HSE12s+SOC run on ordered Ta₂W₀.₅Mo₀.₅ (P4/mmm, No. 123), (110) face, thickness t = 9.1 Å (remark: doubtful: it includes the strain energy of another functional's geometry) finished: surface formation energy = 2.89 J m⁻²
vdW-DF2 run on Pt₂CoPdNi₄Si₄ (I4mm, No. 107) finished: electronic DOS in a window of about ±0.4 eV centered on the Fermi energy = 0.486 states/eV per atom, PtPdNi₂Si₂–PtCoNi₂Si₂ mixing energy (P4mm endmembers as reference) = -0.266 meV atom⁻¹
r2SCAN meta-GGA run on InB2NSb2 (Cm) finished: volume per atom = 17.6 Å³/atom
DFT-LDA run on CuBO₂ (I4̄2d, No. 122), (110) face, thickness t = 6.1 Å (remark: doubtful: it includes the strain energy of another functional's geometry) finished: surface formation energy = 0.91 J m⁻²